Calculated properties

- thermal Ir ALD on Ir(211) with CpIr(butadiene) as the precursor and H₂ as the co-reactant, doses: 10 Pa for 2 s then 100 Pa for 10 s, with 5 s purges: a mean-field microkinetic model on optB88-vdW//rev-vdW-DF2 (worse than guessing on published processes) (remark: this model missed its lab check; every site acts as a step edge in the model; the precursor already loosens a ligand as it lands; the model has no sink for the precursor's carbon, so any that stays limits growth; self-limited growth) net number of Ir atoms deposited per unit area per cycle at 300 °C 24 atoms/nm², net number of Ir atoms deposited per unit area per cycle at 400 °C 13 atoms/nm²